Simulation summary

At the r2SCAN+rVV10 level, a bilayer of MoSiGeN4 (N-Si-N-Mo-N-Ge-N from the bottom) in AbBcBbA CbBaBbC stacking (sites lettered from the bottom, anions in capitals) (remark: not checked against measurements) shows a valence-band maximum (VBM) at Γ vs. vacuum above the slab of -5.813 eV, a fraction of the VBM probability density in layer 1 from the bottom of 2 %, a fraction of the VBM probability density in layer 2 from the bottom of 98 %, a K-valley conduction band edge E_c relative to the vacuum level on the upper side of -4.842 eV, a projected weight of the lowest-energy conduction band state on layer 1 from the bottom of 100 % and a projected weight of the lowest-energy conduction band state on layer 2 from the bottom of 0.00 %.